Fe$_2$Ge$_3$Nb$_2$Sc$_2$Si (Cm, monoclinic); HSE06 (remark: doubtful: it includes the strain energy of another functional's geometry); mixing energy relative to ScNbFeSi$_2$ and ScNbFeGe$_2$ in the C2/m structure: -31.27 meV/atom